Calculated properties

Crystal  Case  Theory  Mean net Bader charge of Er [e]  Mean net Bader charge of Zr [e]  Mean net Bader charge of O [e]
polar Pca2₁ ZrO2 containing Er on 6.25% of cation sites together with compensating O-site vacancies on 1.56% of O sites  epitaxially strained to the (111) plane of the polar phase at 0% biaxial strain, in its own lowest-energy orientation, single Zr30Er2O63 SQS  r²SCAN+rVV10  2.20  2.69  -1.35